Simulation summary

gaseous FeH(CO)⁺, quintet, cation of: carbonylhydridoiron; ωB97X-D3(BJ); zero-point vibrational energy: 0.329 eV
gaseous InFI⁻, singlet, anion of: fluoroiodoindium; ωB97X-D3(BJ); zero-point vibrational energy: 0.042 eV
gaseous MoCl4(OEt), name: tetrachloro(ethoxo)molybdenum; ωB97X-D3(BJ); zero-point vibrational energy: 2.090 eV
gaseous SiH3(SiMe3)⁺, doublet, cation of: (trimethylsilyl)silane; ωB97X-D3(BJ); zero-point vibrational energy: 3.665 eV
gaseous BF(OH)⁺, singlet, cation of: fluoro(hydroxo)boron; ωB97X-D3(BJ); zero-point vibrational energy: 0.516 eV
gaseous Si(NiPr2)⁻, triplet, anion of: (diisopropylamido)silicon; ωB97X-D3(BJ) (remark: a ground state's spin is unsure; more diffuse functions might bind the anion more); zero-point vibrational energy: 5.292 eV
gaseous Rh(acac)(CO)⁻, doublet, anion of: (acetylacetonato)(carbonyl)rhodium; ωB97X-D3(BJ); zero-point vibrational energy: 3.258 eV
gaseous MoO(acac)2⁺, doublet, cation of: bis(acetylacetonato)oxomolybdenum; ωB97X-D3(BJ); zero-point vibrational energy: 6.304 eV
gaseous NMe3⁺, doublet, cation of: trimethylamine; ωB97X-D3(BJ); zero-point vibrational energy: 3.249 eV
gaseous PFCl2, name: dichlorofluorophosphine; ωB97X-D3(BJ); zero-point vibrational energy: 0.170 eV
gaseous ZrF⁻, triplet, anion of: zirconium monofluoride; ωB97X-D3(BJ); zero-point vibrational energy: 0.034 eV; harmonic frequency ωe: 542 cm⁻¹
gaseous AlH2(OH2)⁺, singlet, cation of: aquadihydridoaluminium; ωB97X-D3(BJ); zero-point vibrational energy: 1.065 eV; smallest harmonic wavenumber: 394 cm⁻¹; highest harmonic frequency ω_max: 3814 cm⁻¹
gaseous NiBr2⁻, doublet, anion of: nickel dibromide; ωB97X-D3(BJ); zero-point vibrational energy: 0.041 eV
gaseous NiMe⁻, triplet, anion of: methylnickel; ωB97X-D3(BJ) (remark: a ground state's spin is unsure); zero-point vibrational energy: 0.903 eV; smallest harmonic wavenumber: 432 cm⁻¹; highest harmonic frequency ω_max: 3047 cm⁻¹
gaseous Mo(CO)5⁺, doublet, cation of: pentacarbonylmolybdenum; ωB97X-D3(BJ); zero-point vibrational energy: 1.100 eV
gaseous AsOBr3⁻, doublet, anion of: tribromooxoarsenic; ωB97X-D3(BJ); zero-point vibrational energy: 0.135 eV; smallest harmonic wavenumber: 23 cm⁻¹; highest harmonic frequency ω_max: 1010 cm⁻¹
gaseous triaz⁺, singlet, cation of: the neutral radical of the 1,3-diisopropyltriazenido ligand; ωB97X-D3(BJ); zero-point vibrational energy: 5.574 eV
gaseous SiMe2(SiMe3)⁺, singlet, cation of: dimethyl(trimethylsilyl)silicon; ωB97X-D3(BJ); zero-point vibrational energy: 5.051 eV
gaseous Ir(Me-amd)(C2H4), name: (N,N'-dimethylacetamidinato)(ethylene)iridium; ωB97X-D3(BJ); zero-point vibrational energy: 5.065 eV
gaseous MgBr⁻, singlet, anion of: magnesium monobromide; ωB97X-D3(BJ); zero-point vibrational energy: 0.015 eV; harmonic frequency ωe: 246 cm⁻¹
gaseous BMe3(OH2), name: aquatrimethylboron; ωB97X-D3(BJ); zero-point vibrational energy: 3.802 eV
gaseous SeMe(NHMe)⁻, doublet, in loosely held pieces, anion of: methyl(methylamido)selenium; ωB97X-D3(BJ) (remark: the ion is at best metastable); zero-point vibrational energy: 2.367 eV
gaseous TaH4⁻, triplet, anion of: tantalum tetrahydride; ωB97X-D3(BJ); zero-point vibrational energy: 0.544 eV; smallest harmonic wavenumber: 397 cm⁻¹; highest harmonic frequency ω_max: 1681 cm⁻¹
gaseous WO2(NH2), name: amidodioxotungsten; ωB97X-D3(BJ); zero-point vibrational energy: 0.863 eV; smallest harmonic wavenumber: 101 cm⁻¹; highest harmonic frequency ω_max: 3666 cm⁻¹
gaseous HfF4(OMe2)⁻, doublet, anion of: (dimethyl ether)tetrafluorohafnium; ωB97X-D3(BJ) (remark: the ion is at best metastable); zero-point vibrational energy: 2.415 eV
gaseous WO(NH2)⁻, triplet, anion of: amidooxotungsten; ωB97X-D3(BJ) (remark: a ground state's spin is unsure); zero-point vibrational energy: 0.704 eV; smallest harmonic wavenumber: 145 cm⁻¹; highest harmonic frequency ω_max: 3670 cm⁻¹
gaseous MoCl5(OMe2)⁺, singlet, cation of: pentachloro(dimethyl ether)molybdenum; ωB97X-D3(BJ); zero-point vibrational energy: 2.477 eV
gaseous MnCl(CO)2, name: dicarbonylchloromanganese; ωB97X-D3(BJ); zero-point vibrational energy: 0.416 eV; smallest harmonic wavenumber: 54 cm⁻¹; highest harmonic frequency ω_max: 2195 cm⁻¹
gaseous RhCp(py)⁺, doublet, rearranged, cation of: (cyclopentadienyl)(pyridine)rhodium; ωB97X-D3(BJ); zero-point vibrational energy: 4.809 eV
gaseous W(OMe), name: methoxotungsten; ωB97X-D3(BJ) (remark: a ground state's spin is unsure); zero-point vibrational energy: 1.128 eV; smallest harmonic wavenumber: 98 cm⁻¹; highest harmonic frequency ω_max: 3150 cm⁻¹
gaseous Ru(CO)2(PMe3)⁺, doublet, cation of: dicarbonyl(trimethylphosphine)ruthenium; ωB97X-D3(BJ); zero-point vibrational energy: 3.604 eV
gaseous AlMe2(CH2Ph)⁻, doublet, anion of: (benzyl)dimethylaluminium; ωB97X-D3(BJ); zero-point vibrational energy: 5.127 eV